Task: estimate the HSE06 result for S on a lattice site in diamond (C) (uncharged) (remark: from a small supercell, whose images affect the defect strongly; the force constants are rough).
Answer: S–C stretching force constant for the 3 nearest C neighbors 22.3 eV/Å² and S–C stretching force constant for the 4th nearest C atom 7.1 eV/Å²